When RuO4 adsorbed on aminated monoclinic HfO2(001), with 3.8 bridging NH2 and 3.8 bridging OH per nm² (coverage 0.95 per nm², intact) is calculated with HSE06-D3//r²SCAN+rVV10 (remark: not checked against measurements; the surface is metastable, as it has a lower form), the adsorption energy E_ads (negative = exothermic) is -0.68 eV.
When Cl diffusion along the Σ3 (112)[1-10] symmetric tilt grain boundary in bcc W is calculated with RPBE (remark: the same calculation in r2SCAN missed its lab check; metastable, as the host can rebuild around the defect), the sum of migration energy along [1-10] and any defect formation energy is 3.44 eV and the sum of migration energy along [11-1] and any defect formation energy is 3.27 eV.
We ran HSE06 on a Ga vacancy near the SiO2 interface on both polar faces of Al0.25Ga0.75N (3.2 Å into the Al0.25Ga0.75N from interface 1, the metal face, (0001), of Al0.25Ga0.75N against SiO2, at a site bonded to 4 N) (remark: one site in one model; a broken-symmetry spin state; this method missed its lab check) and found that its +1/0 trap level above the Al0.25Ga0.75N valence band edge is 0.93 eV, its Ec − E(+1/0), Al0.25Ga0.75N is 2.79 eV, its E(+1/0) − EV, with EV of amorphous SiO2 is 1.87 eV and its energy from the +1/0 transition level up to the amorphous SiO2 CBM is 5.60 eV.
We ran HSE06 on N on C's site next to O on C's site in C (Fd-3m) (charge 0, spin 1/2, about Cs symmetry, nucleus: C with 4 C at 1.49 to 1.55 Å, 1.49 Å from the atom with the most spin) and found that its A_iso(¹³C) is -23.3 MHz, its dipolar ¹³C hyperfine coupling constant T (A∥ = a_iso + 2T) is 0.88 MHz, its local spin population from Voronoi analysis is -0.007 electrons, its s-projected spin magnetization within the atom's PAW sphere is -0.004 electrons and its integrated p spin density inside the atomic PAW sphere is -0.018 electrons.
When HBr adsorbate on a clean amorphous Al2O3 substrate (coverage 0.90 per nm², intact) is calculated with r²SCAN+rVV10 (remark: one small patch, and a learned potential made the glass; at best metastable, as a reacted form is lower in r2SCAN+rVV10), the d_min(Br_ads-Al_surf) is 2.97 Å, the d_min(H···O) for Br-H···O hydrogen bonds donated by the adsorbate is 2.03 Å and the largest Δd(Br-H) on adsorption is 0.034 Å.
We ran r2SCAN on the complex formed by B on the Ga site and O on the N site (B_Ga–O_N) in gallium nitride (charge +1, Cs symmetry, local vibrational mode: the 7th highest of 10, in a phonon gap) and found that its fraction of the mode's kinetic energy on an N atom 1.53 Å from the defect's B (larger fraction of 2 such atoms) is 0.26, its fraction of the mode's kinetic energy on an N atom 1.53 Å from the defect's B (smaller fraction of 2 such atoms) is 0.25, its fraction of the mode's kinetic energy localized on the defect's B atom is 0.20 and its mode kinetic energy fraction on N at 1.54 Å from the defect's B is 0.12.
We ran r²SCAN ΔSCF on HSE06 geometries on a Si atom (bonded to 1 O at 1.69 Å, 1 S at 2.04 Å, 1 Si at 2.31 Å and 1 Ge at 2.32 Å; bonded to the added S; 0.7 Å into the Si0.75Ge0.25 from the Si0.75Ge0.25/SiO2 interface at the channel's upper face) at a Si dangling bond (backed by one Ge, one O and one Si) with added S (charge -1; 0.2 Å into the Si0.75Ge0.25 from the Si0.75Ge0.25/SiO2 interface at the channel's upper face) in a stack of HfO2/SiO2 on Si0.75Ge0.25(001) strained to Si (remark: atoms' shifts narrowly missed their lab check; one small model of the interface; the alloy is an ordered stand-in; the frozen core made Si's shifts 12% too large in test molecules) and found that its EB(Si 2p) − ⟨EB⟩(Si 2p inside defect-free Si0.75Ge0.25) is 0.35 eV.
When BP (F-43m) with Si on 3.12% of the B sites (1.3×10²¹ cm⁻³) (periodic array of neutral dopants, at the undoped r2SCAN lattice, no spin-orbit coupling) is calculated with LAK on r²SCAN geometries (remark: not checked against measurements), the carrier group velocity at the Fermi surface divided by that of the pristine host band, corrected for the array's zone folding is 0.98, the fraction of spectral weight remaining in the unfolded band at the Fermi surface (FS) is 96 %, the relative Si weight in the band's Fermi-surface states is 3.8 % and the fraction of the band on the replaced host atom prior to doping, at the Fermi surface is 1.2 %.
We ran r²SCAN+rVV10 on the band of the bend of OH bonded to Si (mixed with the Si-O stretch of OH bonded to Si; motion of the slab's own bonds; 2 modes per cell) at the reacting site after the step O-H* + SiMe3(NMe2) → O-SiMe3* + HNMe2 on Si0.5Ge0.5(100), with OH on each dimer's Si and H on its Ge, on alternate sides of the row (1.2 nm² cell) (remark: not checked against measurements; one random arrangement of the alloy; the product may have lower forms) and found that its out-of-plane IR intensity per cell is 8.6 km/mol.
We ran rev-vdW-DF2 on a supported cluster of 5 rhenium atoms on bare β-Si3N4(0001) (unreacted with the surface) (remark: the same calculation in r2SCAN+rVV10 missed its lab check; the surface is metastable, as it has a lower form; the flat form isn't level) and found that its energy of the non-flat (heaped or upright) geometry referenced to the flat-lying geometry is 0.08 eV.
When adsorbed AlHI → adsorbed AlI + adsorbed H on θ-CuAl2(101) with Al/Cu termination is calculated with harmonic transition-state theory on r²SCAN+rVV10//rev-vdW-DF2 (remark: the same calculation in rev-vdW-DF2 missed its lab check on barriers; the saddle has no imaginary mode on a rigid slab), the base-10 logarithm of the forward reaction rate constant in s⁻¹ at 200 °C is 9.8, the base-10 logarithm of the forward reaction rate constant in s⁻¹ at 300 °C is 10.3, the base-10 logarithm of the forward reaction rate constant in s⁻¹ at 400 °C is 10.6 and the common logarithm of the rate constant of the back reaction in s⁻¹ per site, at 300 °C and unit coverages is 7.1.
We ran PBE0-D3(BJ)/SMD//B3LYP-D4 with 12 explicit outer waters on the dissociation equilibrium [Bi(H3SiO4)(H2O)7]²⁺ ⇄ H⁺ + [Bi(H3SiO4)(OH)(H2O)5]⁺ + H2O in aqueous medium (ligand, in any protonation state: silicate) (remark: the same calculation in ωB97M-V/SMD missed its lab check; the method's mean absolute error on like measurements is 2.2 log units) and found that its acid dissociation constant (pKa) at 25 °C is 0.0.